DFT results

- bare Ru(0001), tetrakis(dimethylamido)hafnium adsorbed on a full inhibitor layer of 1-octanethiol (bound by OctSH → C8H17S* + ½ H2; 5.7 per nm²), 1.57 nm² cell, gas at 10 Pa: transition-state theory on optB88-vdW//r2SCAN+rVV10 (remark: not checked against measurements; with estimated vibrations) log10(θ) at adsorption-desorption equilibrium for the intact molecule, 250 °C, reactions ignored -9.3
- (2×1)-reconstructed Si0.5Ge0.5(100) with each dimer atom capped by one H, reaction Si-H* + SiCl4 → Si-Cl* + SiHCl3, simulation cell cross-section 1.22 nm²: r2SCAN+rVV10 (remark: this method missed its lab check on barriers; one random arrangement of the alloy) activation barrier from the adsorbed state 1.58 eV, transition-state energy relative to the separated reactants 1.26 eV
- clean W(110), HfCl4 adsorbed on a full inhibitor layer of (3-aminopropyl)triethoxysilane (bound by APTES → SiC7H18NO2* + C2H5O*; 1.3 per nm²), less one molecule per cell,, surface cell area 1.48 nm², p = 10 Pa: transition-state theory on r2SCAN+rVV10 (remark: not checked against measurements; with estimated vibrations) log10(θ) at adsorption-desorption equilibrium for the intact molecule, 250 °C, reactions ignored 0.0
- clean Cu(111), reaction Ru(EtCp)(dmpd) → C14H19Ru* + H* (by C-H scission; Ru(EtCp)(dmpd) = (2,4-dimethylpentadienyl)(ethylcyclopentadienyl)ruthenium) at a full inhibitor layer of aniline (bound by aniline → C6H6N* + ½ H2; 5.4 per nm²), less one molecule per cell,, simulation cell cross-section 1.48 nm²: rev-vdW-DF2//r2SCAN+rVV10 (remark: not checked against measurements; a structure isn't fully relaxed; a surface atom is drawn up, over an unknown barrier; from a constrained structure, not a true saddle) transition-state energy relative to the separated reactants 2.70 eV, activation barrier from the adsorbed state 3.25 eV, shift of the transition-state energy by the inhibitor, inhibited less uninhibited surface, each at its best site 2.36 eV
- amorphous HfO2 surface bearing 6.7 OH groups per nm², tetrakis(dimethylamido)hafnium adsorbed on a full inhibitor layer of p-toluidine (bound by toluidine + OH* → C7H8N* + H2O; 4.2 per nm²), surface cell area 1.19 nm², p = 10 Pa: transition-state theory on ωB97M-V//r2SCAN+rVV10 (remark: not checked against measurements; one patch of a glass that a learned potential made; with estimated vibrations) log10(θ) at adsorption-desorption equilibrium for the intact molecule, 250 °C, reactions ignored -8.7
- a-WO3 with 4.1 OH/nm² (W native oxide model), reaction Ru(chd)(CO)3 → C9H7O3Ru* + H* (by C-H scission; Ru(chd)(CO)3 = tricarbonyl(1,3-cyclohexadiene)ruthenium), surface cell area 1.46 nm², p = 10 Pa: transition-state theory on r2SCAN+rVV10 (remark: this method missed its lab check on sticking probabilities; a by-product's leaving isn't counted; a higher saddle may lie on the way; an unconfirmed saddle; an upper limit; one patch of a glass that a learned potential made; other bonds change too; the product can fall back, so it assumes a further step that takes 1 s; the product isn't quite the equation's; with estimated vibrations) log10(net TOF / s⁻¹) at 150 °C, without competing reactions -21.7, log10(net TOF / s⁻¹) at 250 °C, without competing reactions -20.4, log10(net TOF / s⁻¹) at 350 °C, without competing reactions -19.5, log10(net TOF / s⁻¹) at 450 °C, without competing reactions -18.8
- Si(100)-(2×1), with one H on each dimer atom, carrying the product of Ru(PhEt)(Et-chd) → Ru(PhEt)* + Et-chd, H2 adsorbed, surface cell area 1.18 nm², p = 10 Pa: transition-state theory on optB88-vdW//r2SCAN+rVV10 (remark: not checked against measurements; the precursor's own reaction is doubtful) log10(θ) at adsorption-desorption equilibrium for the intact molecule, 250 °C, reactions ignored -7.1
- hydroxylated m-ZrO2(-111), bridging OH coverage 4.5 nm⁻², reaction [C2H3O2]* + HfCl4 → Cl* + [C2H3O2]HfCl3* at a full inhibitor layer of acetic acid (bound by AcOH + OH* → C2H3O2* + H2O; 4.5 per nm²), less one molecule per cell,, surface cell area 1.33 nm², p = 10 Pa: transition-state theory on ωB97M-V//r2SCAN+rVV10 (remark: not checked against measurements; a higher saddle may lie on the way; an unconfirmed saddle; in the adsorbed product the ligand only bridges to the surface; the product can fall back, so it assumes a further step that takes 1 s; with estimated vibrations) log10(net TOF / s⁻¹) at 150 °C, without competing reactions 3.3, log10(net TOF / s⁻¹) at 250 °C, without competing reactions 2.7, log10(net TOF / s⁻¹) at 350 °C, without competing reactions 2.3